Calculated properties

Crystal; Case; Method; Remark; Result
rutile TiO2 with 1 Ti replaced by Sr and 2 O by F in a supercell of 16 formula units; most stable configuration found, fully relaxed cell, P1 symmetry, parent rutile axes a ≤ b, monodomain response at 0 K and fixed strain; DFT-PBEsol; "the same calculation in r2SCAN+rVV10 missed its lab check; the rutile cell can't hold a distortion that may lower it; the cell is polar, so this may be a frozen ferroelectric's response; undoped rutile TiO2 comes out much too soft"; "lowest principal static permittivity 56.9; middle principal static permittivity 155; highest principal static permittivity 275"
8-formula-unit SrTiO3 perovskite supercell with 7 Ba substituted for Sr; one special quasirandom structure, stress-free geometry, space group R3m, pseudocubic a ≤ b ≤ c, mechanically clamped single domain at 0 K; DFT (LDA); "the same calculation in r2SCAN+rVV10 missed its lab check; the cell is polar, so this may be a frozen ferroelectric's response; omits the quantum motion that keeps real SrTiO3 non-polar"; "lowest principal static permittivity 66.4; middle principal static permittivity 134; highest principal static permittivity 134"
(110) SrO/BaO superlattice in the rock-salt structure; 2 and 2 cation planes in turn, stress-free, space group Pmmn, pseudocubic axes a ≤ b, single domain at 0 K and fixed strain; DFT (LDA); not checked against measurements; "lowest principal static permittivity 32.2; middle principal static permittivity 37.9; highest principal static permittivity 52.9"
a (100) superlattice of rutile TiO2 and HfO2; 5 and 1 cation planes in turn, stress-free, space group P2, the ideal rutile cell's axes, single domain at 0 K and fixed strain; r²SCAN+rVV10 with PBEsol's Born charges and ε∞; "this method missed its lab check; the rutile cell can't hold a distortion that may lower it; functionals disagree on whether it's polar; the cell is polar, so this may be a frozen ferroelectric's response; undoped rutile TiO2 comes out much too soft"; "lowest principal static permittivity 101; middle principal static permittivity 143; highest principal static permittivity 465"
rutile TiO2 codoped with 1 Bi_Ti and 1 Ta_Ti per 8 f.u.; minimum-energy arrangement among those tried, cell and ions relaxed to zero stress, Cm, a ≤ b along the undistorted rutile axes, single-domain state, fixed cell, 0 K; DFT (LDA); "the same calculation in r2SCAN+rVV10 missed its lab check; the cell is polar, so this may be a frozen ferroelectric's response; undoped rutile TiO2 comes out much too soft"; "lowest principal static permittivity 54.8; middle principal static permittivity 71.7; highest principal static permittivity 75.0"
perovskite SrTiO3; (111) film at -0.5% biaxial strain, space group P-1, pseudocubic axes a ≤ b ≤ c, single domain at 0 K and fixed strain; r²SCAN+rVV10 with PBEsol's Born charges and ε∞; "this method missed its lab check; a very soft mode makes the permittivity uncertain normal to the film; functionals disagree over twofold along one direction; functionals disagree on whether it's polar; its symmetry isn't settled; omits the quantum motion that keeps real SrTiO3 non-polar"; "lowest principal static permittivity 2370; middle principal static permittivity 2490; lower bound on the highest principal static permittivity 2400"
cell of 16 MgO formula units in the NaCl structure with 8 Be substituting for Mg; single stress-free SQS, space group P1, pseudocubic axes a ≤ b ≤ c, single-domain response at 0 K and constant strain; DFT (LDA); "the same calculation in r2SCAN+rVV10 missed its lab check; the rock-salt cell is probably only metastable; r2SCAN+rVV10 misses the rise in permittivity seen in real (Be,Mg)O films"; "lowest principal static permittivity 9.13; middle principal static permittivity 10.6; highest principal static permittivity 18.4"
rutile TiO2 with 2 Er for Ti and 1 O vacancy in 16 formula units; lowest arrangement found, stress-free, space group P1, the ideal rutile cell's axes a ≤ b, single domain at 0 K and fixed strain; DFT (LDA); "the same calculation in r2SCAN+rVV10 missed its lab check; the rutile cell can't hold a distortion that may lower it; the cell is polar, so this may be a frozen ferroelectric's response; undoped rutile TiO2 comes out much too soft"; "lowest principal static permittivity 36.0; middle principal static permittivity 72.7; highest principal static permittivity 190"
perovskite modification of SrZrO3; pseudomorphic (110) layer, in-plane strain εxx = εyy = 0%, P-1, pseudocubic axes b ≥ a, one domain, constant-strain conditions at 0 K; DFT (LDA); not checked against measurements; "lowest principal static permittivity 30.2; middle principal static permittivity 32.3; highest principal static permittivity 35.6"
(110)-oriented TiO2/ZrO2 superlattice in the rutile structure; 1 and 3 cation planes in turn, stress-free, space group Pm, the ideal rutile cell's axes a ≤ b, single domain at 0 K and fixed strain; DFT (LDA); "the same calculation in r2SCAN+rVV10 missed its lab check; the cell is polar, so this may be a frozen ferroelectric's response; undoped rutile TiO2 comes out much too soft"; "lowest principal static permittivity 33.3; middle principal static permittivity 36.7; highest principal static permittivity 40.0"
rutile TiO2 with 2 Ti replaced by Te in a supercell of 8 formula units; one quasirandom supercell at zero stress, space group Cm, ideal rutile setting a ≤ b, single-domain response at constant strain and 0 K; r²SCAN+rVV10 with PBEsol's Born charges and ε∞; "this method missed its lab check; a very soft mode makes the permittivity uncertain along one axis; the cell is polar, so this may be a frozen ferroelectric's response; undoped rutile TiO2 comes out much too soft"; "lowest principal static permittivity 82.4; middle principal static permittivity 235; highest principal static permittivity 630"
rutile TiO2 with 2 Ce for Ti in 8 formula units; one quasi-random cell, stress-free, space group P1, the ideal rutile cell's axes a ≤ b, single domain at 0 K and fixed strain; DFT-PBEsol; "the same calculation in r2SCAN+rVV10 missed its lab check; the rutile cell is partly reconstructed; the cell is polar, so this may be a frozen ferroelectric's response; undoped rutile TiO2 comes out much too soft"; "lowest principal static permittivity 57.3; middle principal static permittivity 60.9; highest principal static permittivity 74.5"